orthorhombic In2AlP2Sb (No. 44), +1% uniaxial strain along [001] | r2SCAN meta-GGA | longest Al–X distance (X = first-shell neighbor) 2.638 Å | ⟨ε_⊥⟩ -0.332 %
monoclinic GaAlAs2 (No. 8), -1.6% biaxial strain in the (100) plane | DFT (PBEsol) | longest Al–X distance (X = first-shell neighbor) 2.463 Å | relative change in the (100) interplanar spacing 0.763 %
orthorhombic Sc4AlN5 (No. 71), +4.5% biaxial strain in the (001) plane | r2SCAN meta-GGA | longest Al–X distance (X = first-shell neighbor) 2.330 Å | relative change in the (001) interplanar spacing -1.596 %
monoclinic In4Ga3AlN8 (No. 6), -1% biaxial strain in the (001) plane | DFT (PBE) | longest Al–X distance (X = first-shell neighbor) 1.953 Å | relative change in the (001) interplanar spacing 0.816 %